First-principles data

O vacancy decorated with 2 H atoms in the interfacial region of Al₂O₃ on GaN(0001), 2.7 Å deep in a-Al₂O₃ on Ga-face GaN (0001), interface 1
functional: HSE06
remark: one site in one model; one charge is only metastable; this method missed its lab check
transition level above valence band of GaN (+2/+1): 4.06 eV

N dangling bond backed by three Ga, with the N replaced by Se, near the Si₃N₄/polar GaN interfaces, Si₃N₄/GaN interface 2, nitrogen-polar (0001̄) orientation of the GaN, 1.1 Å into the GaN
functional: HSE06
remark: one site in one model; the defect moves or rebonds away from this site; its depth differs with its charge; this method missed its lab check
transition level above valence band of GaN (+2/0): 1.40 eV

near-interface V_Ga at HfO₂/GaN(0001), 0.9 Å into GaN from interface 1, Ga-face GaN (0001) / HfO₂, mixed 3 N, 1 O coordination
functional: HISS
remark: one site in one model; the defect moves or rebonds away from this site; includes a wider rearrangement of the stack; not converged with the cell's size; the same calculation in HSE06 missed its lab check
transition level above valence band of GaN (+4/+3): 1.32 eV
transition level above valence band of GaN (+3/+2): 2.33 eV
transition level above valence band of GaN (+2/+1): 1.78 eV
transition level above valence band of GaN (+1/-2): 2.34 eV

near-interface interstitial H atom in the pseudomorphic Al₀.₅Ga₀.₅N-on-GaN(0001) stack, defect 2.7 Å deep in GaN from interface 1, gallium face (0001) in contact with Al₀.₅Ga₀.₅N, attached to 1 N when its charge is +1 and 3 Ga when it is -1
functional: HSE06
remark: one site in one model; a metastable level; this method missed its lab check
transition level above valence band of GaN (0/-1): 2.02 eV
transition level below conduction band of GaN (0/-1): 1.19 eV
transition level above valence band of Al0.5Ga0.5N (0/-1): 2.43 eV
transition level below conduction band of Al0.5Ga0.5N (0/-1): 1.72 eV

N on O's site near the interface of SiO2 on the polar faces of GaN, 2.6 Å into the amorphous SiO2 from interface 2, the N face, (000-1), of GaN against SiO2, at a site bonded to 2 Si
functional: TASK
remark: one site in one model; includes a wider rearrangement of the stack; not converged with the cell's size; the same calculation in HSE06 missed its lab check
transition level above valence band of GaN (+3/+2): 0.22 eV
transition level above valence band of GaN (+2/+1): 0.10 eV

near-interface V_Ga at Al₂SiO₅/GaN(0001), d = 6.1 Å from interface 1 into GaN, (0001) Ga-face of GaN abutting Al₂SiO₅, NN: 4 N
functional: HSE06
remark: one site in one model; the defect moves or rebonds away from this site; this method missed its lab check
transition level above valence band of GaN (+2/0): 1.22 eV
transition level below conduction band of GaN (+2/0): 1.99 eV
transition level above valence band of amorphous Al2SiO5 (+2/0): 2.00 eV
transition level below conduction band of amorphous Al2SiO5 (+2/0): 3.71 eV

gallium vacancy near the heterointerface of pseudomorphic Al₀.₂₅Ga₀.₇₅N grown on GaN(0001), 1.6 Å into Al₀.₂₅Ga₀.₇₅N from interface 1, Ga-face (0001) GaN against Al₀.₂₅Ga₀.₇₅N, site bonded to 4 N
functional: HSE06
remark: one site in one model; this method missed its lab check
transition level above valence band of GaN (0/-1): 1.38 eV
transition level below conduction band of GaN (0/-1): 1.83 eV
transition level above valence band of Al0.25Ga0.75N (0/-1): 1.59 eV
transition level below conduction band of Al0.25Ga0.75N (0/-1): 2.13 eV
transition level above valence band of GaN (-1/-2): 1.73 eV
transition level below conduction band of GaN (-1/-2): 1.48 eV